DFT results

Compound  Space group  System  Functional  Remark  Result  measured
hexagonal NiCu  P-6m2  -3% biaxial strain in the (0001) plane  DFT-PBEsol  doubtful  N(E) within ~0.2 eV of EF 1.163 states/eV per atom; strain-induced change in total energy 28.56 meV per atom; half-trace of the in-plane stress tensor (compression negative) -14.83 GPa  -
orthorhombic AgCu5Pb2  Amm2  on the lattice of AgCu5Sn2  DFT-PBEsol  -  N(E) within ~0.2 eV of EF 0.268 states/eV per atom  -
NbSnSe4  -  two-dimensional crystal  PW91  -  N(E) within ~0.2 eV of EF 0.444 states/eV per atom  -
hexagonal Hf3Co3GeSi2  P-6  -  WC  -  N(E) within ~0.2 eV of EF 0.654 states/eV per atom  -
cubic Pt  Fm-3m  -  DFT-r2SCAN  -  N(E) within ~0.2 eV of EF 1.760 states/eV per atom; avg. Fermi velocity vF 4.318 10⁵ m/s; Voigt–Reuss–Hill shear modulus 53.57 GPa; VRH-averaged elastic modulus E 150.8 GPa; C11 331.5 GPa; C12 242.6 GPa  shear modulus = 64 GPa (fcc), Young's modulus = 168 GPa (fcc), C11 = 346.7 GPa (single crystal, 300 K), C12 = 251 GPa (fcc)
rhombohedral Hf3Zr2N5  R-3m  at 12 GPa  MS2  -  N(E) within ~0.2 eV of EF 0.309 states/eV per atom  -
NbSSe  -  two-dimensional crystal, +3% biaxial strain in its plane  GFN1-xTB (tight binding)  -  N(E) within ~0.2 eV of EF 1.579 states/eV per atom; strain-induced change in total energy 12.62 meV per atom; average in-plane stress σ2D (+ tensile, − compressive) 1.958 N/m  -
PtCu2Al6  I4/mmm  at 3 GPa  rev-vdW-DF2  -  N(E) within ~0.2 eV of EF 0.290 states/eV per atom  -
WNbS3Se  P3m1  -  r2SCAN+rVV10  -  N(E) within ~0.2 eV of EF 0.431 states/eV per atom  -
tetragonal ThRu2Ge2  I4/mmm  -0.8% uniaxial strain along [110]  r2SCAN+rVV10  -  N(E) within ~0.2 eV of EF 0.443 states/eV per atom  -
trigonal Ga3N2As  P3m1  -0.5% biaxial strain in the (0001) plane  MS2  -  N(E) within ~0.2 eV of EF 0.106 states/eV per atom  -
Zr4Al3  P6/mmm  -1.2% biaxial strain in the (0001) plane  DFT-PBE  -  N(E) within ~0.2 eV of EF 0.537 states/eV per atom; strain-induced change in total energy 4.570 meV per atom; half-trace of the in-plane stress tensor (compression negative) -2.862 GPa  -
orthorhombic LaNiGa2  Cmmm  -  DFT-PBE  -  N(E) within ~0.2 eV of EF 0.728 states/eV per atom  -
orthorhombic Hf4TiB5  Immm  on the lattice of Hf4TiC5  DFT-PBEsol  -  N(E) within ~0.2 eV of EF 0.488 states/eV per atom  -
PdTe2  P-3m1  at 1.5 GPa  DFT-PBE  -  N(E) within ~0.2 eV of EF 0.515 states/eV per atom  -
Pt2ZnSn  F-43m  at 16 GPa  DFT-PBEsol  -  N(E) within ~0.2 eV of EF 0.419 states/eV per atom; avg. Fermi velocity vF 7.995 10⁵ m/s  -